Calculated properties

* thermal atomic layer deposition of tungsten on W(110) from alternating pulses of WCl5 and AlH3(N(CH3)3), doses: 10 Pa for 2 s then 100 Pa for 10 s, with 5 s purges: a mean-field microkinetic model on RPBE//rev-vdW-DF2 (worse than guessing on published processes) (remark: this model missed its lab check; saturation is unsure, as dense layers rebuild the surface; the cycles deposit an excess of the co-reactant's metal, off the film's composition; the co-reactant alone keeps depositing its own metal) net W GPC at 200 °C 0.59 atoms/nm²